| Compound | Space group | System | Functional | ΔE_f [eV] |
|---|---|---|---|---|
| Li₄AgF₅ (lithium silver fluoride) | C2/m | neutral Li self-interstitial (Liᵢ), 30-site supercell, all Δμ = 0 relative to the elemental phases | PBEsol | 0.14 |